Calculated properties

diamond cubic Si [Fd-3m], Mn on Si's site, charge -1, spin 2, about Cs symmetry, nucleus: Si with 4 Si at 2.33 to 2.36 Å, 3.87 Å from the atom with the most spin, mean of 2 alike
functional: PBEsol on HSE06 geometries
remark: may be spin-contaminated; the isotropic part lacks core polarization
isotropic ²⁹Si hyperfine parameter A_iso: -5.47 MHz
axial component b of the ²⁹Si hyperfine tensor (A∥ = a + 2b): -0.36 MHz